r2SCAN+rVV10 gives adsorption structure of Si2H6 on bare, non-hydroxylated β-Ga2O3(010) (molecularly adsorbed at 0.73 per nm²) (remark: the surface is metastable, as it has a lower form; at best metastable, as a reacted form is lower in r2SCAN+rVV10) a shortest interfacial H-Ga bond, adsorbate H to substrate Ga of 1.88 angstrom, a maximum adsorption-induced Si–H bond length change of 0.038 angstrom and a largest change in d(Si–Si) from the free to the adsorbed molecule of 0.000 angstrom.
PW6B95-D3(BJ)//ωB97X-D3(BJ) gives Al(CH3)3 + SiH4 → Al(SiH3)(CH3)2 + CH4 (silylation, gas phase) (remark: not checked against measurements) a ΔH‡(298 K) relative to separated reactants on the singlet surface of 119.9 kJ mol⁻¹.
PBEsol predicts that Mg on Hf's site in a stack of monoclinic HfO2(001) between Ti3AlC(001) electrodes (2.9 Å from the outermost electrode plane at interface 1, site bonded to 6 O, 7.5×10¹³ cm⁻²) (remark: one site in one model; not checked against measurements) has a formation energy at the electrode's Fermi level (against hcp Mg and hcp Hf) of 0.41 eV.
r2SCAN+rVV10 on rev-vdW-DF2 geometries predicts that an ordered monolayer of the carboxylic acid C13H26O2 (R-COOH → RCOO* + ½ H2, R = dodecyl) on bare Au(111) surface (4.58 molecules per square nanometre, with 1 in the computational cell) (remark: this kind of calculation missed its lab check; such changes were mostly too negative; without the herringbone reconstruction) has a work function shift ΔΦ on coating of -0.74 eV.
CCSD(T)//ωB97X-D3(BJ) predicts that the NbCl + F⁻ channel of DEA to gaseous NbFCl (remark: not checked against measurements) has a thermodynamic threshold energy at 0 K of 3.23 eV.
r2SCAN+rVV10 gives an individual Cu atom on the (111) surface of Rh (unreacted with the surface) (remark: this method missed its lab check; the slab's magnetism may be an artefact) an atomic binding energy to the surface, referenced to the atom in vacuum (positive if bound) of 3.45 eV.
r2SCAN-D4//ωB97X-D3(BJ) gives the gas-phase dissociation PO(OMe) → P(OMe) + O (remark: not checked against measurements) a BDE at 0 K of 7.01 eV.
r2SCAN predicts that Th at the coherent interface of Ir(111) with Ru(0001) (one solute atom per 0.77 nm², matched at 1:1 surface cells, rotated by 0°, Ru strained by 0.5% and 0.5%) (remark: this method missed its lab check; an idealized interface, with no sites tried inside the Ru; the conductor would break within itself first) has a change in ideal work of separation per segregant atom, Rice-Wang thermodynamic model, segregant on the Ru fracture surface (negative if embrittling) of -2.68 eV and a solute-induced change in work of separation, with the solute on the Ru side after fracture of -0.56 J m⁻².